r2SCAN meta-GGA gives La₃Cu₃Ga [No. 63] a small-sphere absorption in water over the 400–700 nm range of 23 μm²/μm³ and a small-sphere absorption in water over the 700–1350 nm range of 4.2 μm²/μm³.
r2SCAN+rVV10 predicts that SmTe₃ [No. 63] has a small-sphere absorption in water over the 400–700 nm range of 23 μm²/μm³ and a small-sphere absorption in water over the 700–1350 nm range of 2.0 μm²/μm³.
r2SCAN meta-GGA predicts that YPdAs [P63/mmc] has a small-sphere absorption in water over the 400–700 nm range of 15 μm²/μm³ and a small-sphere absorption in water over the 700–1350 nm range of 2.7 μm²/μm³.
r2SCAN meta-GGA predicts that Ni2Ge [P21/m] has a small-sphere absorption in water over the 400–700 nm range of 19 μm²/μm³ and a small-sphere absorption in water over the 700–1350 nm range of 4.0 μm²/μm³.
r2SCAN meta-GGA gives La₃Hg₂ [No. 139] a small-sphere absorption in water over the 400–700 nm range of 21 μm²/μm³ and a small-sphere absorption in water over the 700–1350 nm range of 4.9 μm²/μm³.
r2SCAN meta-GGA predicts that Sr₃Pt₇Sn₂ [No. 166] has a small-sphere absorption in water over the 400–700 nm range of 21 μm²/μm³ and a small-sphere absorption in water over the 700–1350 nm range of 4.1 μm²/μm³.
r2SCAN meta-GGA gives SrCu2SiP [I4mm] a small-sphere absorption in water over the 400–700 nm range of 13 μm²/μm³ and a small-sphere absorption in water over the 700–1350 nm range of 10 μm²/μm³.
r2SCAN meta-GGA gives AgSe [No. 15] a small-sphere absorption in water over the 400–700 nm range of 39 μm²/μm³ and a small-sphere absorption in water over the 700–1350 nm range of 4.6 μm²/μm³.
r2SCAN meta-GGA gives W₄Fe₃ [No. 191] a small-sphere absorption in water over the 400–700 nm range of 11 μm²/μm³ and a small-sphere absorption in water over the 700–1350 nm range of 3.1 μm²/μm³.
r2SCAN meta-GGA gives Y2AgZn16 [R3m] a small-sphere absorption in water over the 400–700 nm range of 10 μm²/μm³ and a small-sphere absorption in water over the 700–1350 nm range of 4.8 μm²/μm³.
r2SCAN meta-GGA gives La₄Ag₂N [No. 139] a small-sphere absorption in water over the 400–700 nm range of 28 μm²/μm³ and a small-sphere absorption in water over the 700–1350 nm range of 7.6 μm²/μm³.
r2SCAN+rVV10 predicts that Sr2YScSe4 [P2/m] has a small-sphere absorption in water over the 400–700 nm range of 11 μm²/μm³ and a small-sphere absorption in water over the 700–1350 nm range of 28 μm²/μm³.
r2SCAN meta-GGA gives IrZnGa₄ [No. 140] a small-sphere absorption in water over the 400–700 nm range of 15 μm²/μm³ and a small-sphere absorption in water over the 700–1350 nm range of 5.3 μm²/μm³.
r2SCAN meta-GGA gives Ba₃Ag [No. 71] a small-sphere absorption in water over the 400–700 nm range of 35 μm²/μm³ and a small-sphere absorption in water over the 700–1350 nm range of 10 μm²/μm³.
r2SCAN+rVV10 gives AgTiTe₃ [No. 11] a small-sphere absorption in water over the 400–700 nm range of 22 μm²/μm³ and a small-sphere absorption in water over the 700–1350 nm range of 7.9 μm²/μm³.
r2SCAN meta-GGA gives TaNiRuIr [Pmmm] a small-sphere absorption in water over the 400–700 nm range of 6.8 μm²/μm³ and a small-sphere absorption in water over the 700–1350 nm range of 3.4 μm²/μm³.